DFT results

Crystal	Symmetry	Functional	Cell length a [Å]	Lattice parameter c [Å]	Calculated density [g/cm3]	Mean NN distance [Å]	Minimum first-shell distance around Mo [Å]	Maximum first-shell bond length around molybdenum [Å]
ReMoW2S8	P-6m2, No. 187	r²SCAN+D3(BJ)	3.180	24.55	6.997	2.400	2.403	2.403